{"formula": "Cl on N's site in a stack of amorphous HfO₂ between TiN(001) electrodes with 5.2 more O per nm²", "case": "electrode termination layer at interface 1, bonded to 1 Hf and 5 Ti atoms, sheet density 8.6×10¹³/cm²", "xc": "PBEsol", "remark": "one site in one model; includes another atom's leaving its site; another form of the defect shifts it differently; only its sign was checked against measurements", "shift of the metal/oxide barrier for electrons (positive toward higher effective work function) [eV]": -0.27}
{"formula": "N on O's site in a stack of monoclinic ZrO2(010) between TiN(001) electrodes", "case": "3.4 Å from the electrode's outer plane at interface 1, in the monoclinic ZrO2, at a site bonded to 1 Ti + 2 Zr, 9.2×10¹³ per cm²", "xc": "HSE06", "remark": "one site in one model; the defect moves or rebonds away from this site; another form of the defect shifts it differently; includes a wider rearrangement of the stack; only its sign was checked against measurements", "shift of the metal/oxide barrier for electrons (positive toward higher effective work function) [eV]": 0.39}
{"formula": "Al on Ti's site in a stack of orthorhombic Hf0.5Zr0.5O2 between TiN(111) electrodes", "case": "in the electrode's outer plane at interface 1, at a site bonded to 3 N + 1 O + 1 Zr, 6.3×10¹³ per cm²", "xc": "HSE06", "remark": "one site in one model; includes another atom's leaving its site; the oxide holds a little charge at the Fermi level; run without spin; only its sign was checked against measurements", "shift of the metal/oxide barrier for electrons (positive toward higher effective work function) [eV]": 0.04}
{"formula": "interstitial H in a stack of amorphous HfO2 and amorphous SiO2 between TiN(001) electrodes with 1.7 more O per nm²", "case": "1.0 Å from the electrode's outer plane at interface 1 (with the amorphous HfO2), 8.6×10¹³ per cm²", "xc": "PBEsol", "remark": "one site in one model; only its sign was checked against measurements", "shift of the metal/oxide barrier for electrons (positive toward higher effective work function) [eV]": -0.06}